formula; space group; theory; remark; excess enthalpy over a mechanical mixture of F-43m GaN and F-43m AlN [meV per atom]
CuAu-ordered Al0.5Ga0.5N; P-4m2, no. 115; LDA; doubtful: it includes the strain energy of another functional's geometry; 0.539